{"compound": "Ag₉AlS₆", "space_group": "P1", "method": "r²SCAN", "Pugh ratio (K/G)": 5.34, "P-wave velocity V_P [km/s]": 3.55, "transverse acoustic velocity [km/s]": 1.38, "mean sound velocity v_m [km/s]": 1.56, "T_D [K]": 172, "glass limit of κ_lat [W/(m·K)]": 0.48}
{"compound": "cubic Li₃Sb", "method": "r²SCAN", "Pugh ratio (K/G)": 1.20, "P-wave velocity V_P [km/s]": 4.58, "transverse acoustic velocity [km/s]": 2.88, "mean sound velocity v_m [km/s]": 3.17, "T_D [K]": 363, "glass limit of κ_lat [W/(m·K)]": 0.85}
{"compound": "Mg₆IrIn₂", "space_group": "P6̄2m", "method": "r²SCAN", "remark": "metallic, and in good metals electrons carry most of the heat", "Pugh ratio (K/G)": 1.76, "P-wave velocity V_P [km/s]": 4.32, "transverse acoustic velocity [km/s]": 2.46, "mean sound velocity v_m [km/s]": 2.73, "T_D [K]": 297, "glass limit of κ_lat [W/(m·K)]": 0.68}
{"compound": "Mo₂Co₃Rh₃", "space_group": "Pm", "method": "r²SCAN", "remark": "metallic, and in good metals electrons carry most of the heat", "Pugh ratio (K/G)": 2.08, "P-wave velocity V_P [km/s]": 6.14, "transverse acoustic velocity [km/s]": 3.32, "mean sound velocity v_m [km/s]": 3.71, "T_D [K]": 470, "glass limit of κ_lat [W/(m·K)]": 1.3}
{"compound": "C21H21OP", "space_group": "R3", "method": "r2SCAN+rVV10", "Pugh ratio (K/G)": 3.04, "P-wave velocity V_P [km/s]": 3.59, "transverse acoustic velocity [km/s]": 1.72, "mean sound velocity v_m [km/s]": 1.93, "T_D [K]": 272, "glass limit of κ_lat [W/(m·K)]": 0.88}
{"compound": "WFe5Al2", "space_group": "I4/mmm", "method": "r²SCAN", "remark": "metallic, and in good metals electrons carry most of the heat", "Pugh ratio (K/G)": 2.03, "P-wave velocity V_P [km/s]": 5.14, "transverse acoustic velocity [km/s]": 2.81, "mean sound velocity v_m [km/s]": 3.13, "T_D [K]": 400, "glass limit of κ_lat [W/(m·K)]": 1.1}
{"compound": "Ca₂NiO₄", "space_group": "I4/mmm", "method": "r2SCAN+U", "remark": "metallic, and in good metals electrons carry most of the heat", "Pugh ratio (K/G)": 1.81, "P-wave velocity V_P [km/s]": 7.49, "transverse acoustic velocity [km/s]": 4.23, "mean sound velocity v_m [km/s]": 4.70, "T_D [K]": 621, "glass limit of κ_lat [W/(m·K)]": 1.7}
{"compound": "Zr₄Zn₃Al", "space_group": "P4/mmm", "method": "r²SCAN", "remark": "metallic, and in good metals electrons carry most of the heat", "Pugh ratio (K/G)": 2.77, "P-wave velocity V_P [km/s]": 4.96, "transverse acoustic velocity [km/s]": 2.45, "mean sound velocity v_m [km/s]": 2.75, "T_D [K]": 310, "glass limit of κ_lat [W/(m·K)]": 0.78}